First-principles data

r²SCAN+rVV10 predicts that Br6CePt (C2/m) has a mean Bader effective charge QB of Ce of 2.01 e, a mean Bader effective charge QB of Pt of 0.34 e and a mean Bader effective charge QB of Br of -0.39 e.
r²SCAN+rVV10 gives Ba6I3Sb2Tl (C2/m) a mean Bader effective charge QB of Ba of 1.32 e, a mean Bader effective charge QB of Tl of -1.60 e, a mean Bader effective charge QB of Sb of -1.86 e and a mean Bader effective charge QB of I of -0.86 e.
r2SCAN gives B2MgO6Pt (R-3) a mean Bader effective charge QB of Mg of 1.78 e, a mean Bader effective charge QB of Pt of 1.73 e, a mean Bader effective charge QB of B of 2.42 e and a mean Bader effective charge QB of O of -1.39 e.
r2SCAN predicts that Cs2YHg3F12 (R-3m) has a mean Bader effective charge QB of Cs of 0.94 e, a mean Bader effective charge QB of Y of 2.38 e, a mean Bader effective charge QB of Hg of 1.45 e and a mean Bader effective charge QB of F of -0.72 e.
r2SCAN predicts that AuCuSc2Sn2 (Pm) has a mean Bader effective charge QB of Sc of 1.60 e, a mean Bader effective charge QB of Cu of -0.92 e, a mean Bader effective charge QB of Au of -1.64 e and a mean Bader effective charge QB of Sn of -0.32 e.
r²SCAN+rVV10 predicts that Sc4SbTe4 (C2/m) has a mean Bader effective charge QB of Sc of 1.63 e, a mean Bader effective charge QB of Sb of -1.66 e and a mean Bader effective charge QB of Te of -1.21 e.
r2SCAN gives NbNi2Pd (Pmmn) a mean Bader effective charge QB of Nb of 1.35 e, a mean Bader effective charge QB of Ni of -0.32 e and a mean Bader effective charge QB of Pd of -0.71 e.
r2SCAN gives ZrTaNb2Co2 (Fmm2) a mean Bader effective charge QB of Zr of 1.21 e, a mean Bader effective charge QB of Ta of 0.31 e, a mean Bader effective charge QB of Nb of 0.54 e and a mean Bader effective charge QB of Co of -1.30 e.
r2SCAN gives zinc blende OZn a mean Bader effective charge QB of Zn of 1.28 e and a mean Bader effective charge QB of O of -1.28 e.
r2SCAN predicts that CuInMgRh (F-43m) has a mean Bader effective charge QB of Mg of 1.60 e, a mean Bader effective charge QB of Rh of -1.39 e, a mean Bader effective charge QB of Cu of -0.44 e and a mean Bader effective charge QB of In of 0.23 e.
r2SCAN predicts that P3SiZr2 (P-4m2) has a mean Bader effective charge QB of Zr of 1.72 e, a mean Bader effective charge QB of Si of 0.01 e and a mean Bader effective charge QB of P of -1.15 e.
r²SCAN+rVV10 gives C18H22N4O8 (P-1) a mean Bader effective charge QB of C of 0.32 e, a mean Bader effective charge QB of H of 0.32 e, a mean Bader effective charge QB of O of -1.10 e and a mean Bader effective charge QB of N of -1.02 e.
r2SCAN gives La3PdRh2Sn3 (P-62m) a mean Bader effective charge QB of La of 1.41 e, a mean Bader effective charge QB of Rh of -1.26 e, a mean Bader effective charge QB of Pd of -0.97 e and a mean Bader effective charge QB of Sn of -0.25 e.
r2SCAN gives C4Ca3Ni (C2/m) a mean Bader effective charge QB of Ca of 1.41 e, a mean Bader effective charge QB of Ni of -0.33 e and a mean Bader effective charge QB of C of -0.97 e.
r2SCAN predicts that Ga4NiPt2Sr (R-3m) has a mean Bader effective charge QB of Sr of 1.38 e, a mean Bader effective charge QB of Ni of -0.12 e, a mean Bader effective charge QB of Pt of -1.32 e and a mean Bader effective charge QB of Ga of 0.34 e.
r2SCAN predicts that Mo2RuB2 (Pnnm) has a mean Bader effective charge QB of Mo of 0.84 e, a mean Bader effective charge QB of Ru of -0.38 e and a mean Bader effective charge QB of B of -0.65 e.
r2SCAN predicts that Ca2Au15Sn2 (R-3m) has a mean Bader effective charge QB of Ca of 1.53 e, a mean Bader effective charge QB of Au of -0.27 e and a mean Bader effective charge QB of Sn of 0.46 e.
r2SCAN predicts that BaF7Sb (P21/c) has a mean Bader effective charge QB of Ba of 1.75 e, a mean Bader effective charge QB of Sb of 3.40 e and a mean Bader effective charge QB of F of -0.74 e.
r2SCAN predicts that In7Zn (Fm-3m) has a mean Bader effective charge QB of Zn of -0.09 e and a mean Bader effective charge QB of In of 0.01 e.
r2SCAN predicts that Zn5GaAl6 (C2/m) has a mean Bader effective charge QB of Zn of -0.39 e, a mean Bader effective charge QB of Ga of -0.63 e and a mean Bader effective charge QB of Al of 0.43 e.
r2SCAN gives La2Zn2Ge3 (Cmcm) a mean Bader effective charge QB of La of 1.41 e, a mean Bader effective charge QB of Zn of -0.03 e and a mean Bader effective charge QB of Ge of -0.92 e.
r2SCAN gives CaSc (P4/nmm) a mean Bader effective charge QB of Ca of 0.97 e and a mean Bader effective charge QB of Sc of -0.60 e.
r2SCAN gives ordered Hf0.5Ti0.5Pt3 (P4/mmm) a mean Bader effective charge QB of Hf of 2.01 e, a mean Bader effective charge QB of Ti of 1.70 e and a mean Bader effective charge QB of Pt of -0.62 e.
r²SCAN+rVV10 predicts that C26H16N2S2 (P-1) has a mean Bader effective charge QB of C of 0.04 e, a mean Bader effective charge QB of H of 0.06 e, a mean Bader effective charge QB of N of -1.29 e and a mean Bader effective charge QB of S of 0.22 e.
r²SCAN+U gives Al2NiO4 (Imma) a mean Bader effective charge QB of Ni of 1.31 e, a mean Bader effective charge QB of Al of 2.58 e and a mean Bader effective charge QB of O of -1.61 e.
r2SCAN predicts that Co6Fe (R-3) has a mean Bader effective charge QB of Fe of 0.20 e and a mean Bader effective charge QB of Co of -0.03 e.
r2SCAN predicts that Ca2PdRuSn4 (Amm2) has a mean Bader effective charge QB of Ca of 1.37 e, a mean Bader effective charge QB of Ru of -1.04 e, a mean Bader effective charge QB of Pd of -1.08 e and a mean Bader effective charge QB of Sn of -0.16 e.
r²SCAN+rVV10 predicts that F5Rh (C2/c) has a mean Bader effective charge QB of Rh of 2.25 e and a mean Bader effective charge QB of F of -0.45 e.
r2SCAN predicts that BCr2 (I4/mcm) has a mean Bader effective charge QB of Cr of 0.55 e and a mean Bader effective charge QB of B of -1.11 e.
r²SCAN+rVV10 gives Rb2Al2Sb3 (C2/m) a mean Bader effective charge QB of Rb of 0.74 e, a mean Bader effective charge QB of Al of 1.57 e and a mean Bader effective charge QB of Sb of -1.54 e.
r2SCAN gives AuInMg (P-62m) a mean Bader effective charge QB of Mg of 1.59 e, a mean Bader effective charge QB of Au of -1.69 e and a mean Bader effective charge QB of In of 0.10 e.
r²SCAN+rVV10 predicts that AgCl8H2Ru (P-1) has a mean Bader effective charge QB of Ag of 0.71 e, a mean Bader effective charge QB of Ru of 1.53 e, a mean Bader effective charge QB of H of 0.39 e and a mean Bader effective charge QB of Cl of -0.38 e.